DFT results

ZrRuIn (space group Cmcm), (001) surface, 11.0 Å film
functional: r²SCAN
density of states within about 0.2 eV of the Fermi energy: 0.855 states/eV per atom

Ag2CrO2 (space group P-3m1, trigonal), (10-10) face, 10.1 Å film
functional: PBEsol
calculated E_gap: 0.00 eV

Zr6NbBi (space group Amm2)
functional: r²SCAN+SOC
density of states within about 0.4 eV of the Fermi energy: 1.099 states/eV per atom

Cd3STe2 (space group P3m1, trigonal), (11-20) face, 11.1 Å film
functional: HISS
calculated E_gap: 2.32 eV

MnRh6CdIn4 (space group Cmmm, orthorhombic)
functional: PBEsol
density of states within about 0.4 eV of the Fermi energy: 0.369 states/eV per atom
spin polarization around the Fermi energy: 19.62 %
highest spin moment of any atom: 3.785 Bohr magnetons
excess enthalpy over a mechanical mixture of Cmmm MnRh6In5 and Cmmm MnRh6Cd5: -21.99 meV per atom

Au8Ag3In2 (space group Cmmm, orthorhombic), neutral Au antisite on the Ag site (12-fold site), 26-atom cell, from the pure elements
functional: HSE06
remark: doubtful: it includes the strain energy of another functional's geometry
E_f: 0.06 eV

HfZr2MoN4 (space group P3m1)
functional: HSEsol
density of states within about 0.4 eV of the Fermi energy: 0.398 states/eV per atom

SnGeSeTe (space group R3m), (010) surface, 8.3 Å film
functional: LDA
ionization potential: 4.89 eV

MnFe4Ni5 (space group P4/m, tetragonal)
functional: MEAM (force field)
G_VRH: 70.14 GPa
isotropic Young's modulus in the Voigt–Reuss–Hill (VRH) scheme: 185.7 GPa
C11: 250.8 GPa
C12: 131.8 GPa
C13: 134.2 GPa
C33: 277.7 GPa

GaMoO4F (space group P4/nmm, tetragonal), (100) face, 13.6 Å film
functional: r²SCAN
EA: 4.92 eV

pyrite-type RuS2 (space group Pa-3, cubic)
functional: HSE06
calculated E_gap: 1.75 eV
measured: band gap 1.4 eV

SrAuSi (space group P-6m2), Li substituting for Au, 1 in 8
functional: MS-B86bl
density of states within about 0.4 eV of the Fermi energy: 0.520 states/eV per atom

NbRu3Ni2Al4 (space group Amm2, orthorhombic)
functional: HISS
density of states within about 0.2 eV of the Fermi energy: 0.287 states/eV per atom

Zr2Ni4GaSb (space group C2/m)
functional: SevenNet-l3i5 (machine-learned potential)
atomic volume: 15.5 Å^3/atom

MgRuAs (space group P-62m, hexagonal)
functional: PET-MAD-S 1.6 (machine-learned potential)
frequency of the lowest Γ-point optical mode (negative values denote imaginary frequencies): 126.0 1/cm

ordered Ta0.75Nb0.25Co3 (space group P-6m2, hexagonal), neutral Ta vacancy (site 2 of 2), 48-atom cell
functional: PBEsol+DMFT
largest persistent d-electron local moment in the paramagnet: 0.431 Bohr magnetons

In2Ga2S3Se, ultrathin sheet
functional: LAK
remark: doubtful
ionization potential: 6.56 eV

Zr2CuP (space group Amm2, orthorhombic)
functional: r²SCAN
cell parameter a: 3.667 Å
lattice parameter b: 3.726 Å
lattice parameter c: 10.01 Å

RhPd5 (space group Cmmm, orthorhombic), (010) face, 11.6 Å film
functional: WC
remark: doubtful: it includes the strain energy of another functional's geometry
surface energy γ: 1.93 J m-2

RuPtNi2Al4 (space group P4/mmm), Au substituting for Ni (site 1 of 2), 1 in 8
functional: optB86b-vdW
remark: doubtful: it includes the strain energy of another functional's geometry
energy of substitution: 1.11 eV

Sn2Ge5Si5 (space group P-4m2, tetragonal), neutral Ge antisite on the Si site (next to 4 Sn), 48-atom cell, from the pure elements
functional: r²SCAN
E_f: -0.15 eV

Ca3YPt4 (space group I4/mmm), neutral Ca vacancy (8-fold site), 32-atom cell
functional: r²SCAN+SOC
density of states within about 0.4 eV of the Fermi energy: 0.297 states/eV per atom

Hf2PSe (space group R3m, rhombohedral)
functional: vdW-DF3-opt2
remark: doubtful: it includes the strain energy of another functional's geometry
ΔHf: -1.21 eV atom⁻¹

Ba2Pt4Cu5Au (space group Cmmm, orthorhombic)
functional: r²SCAN
bulk modulus K: 112 GPa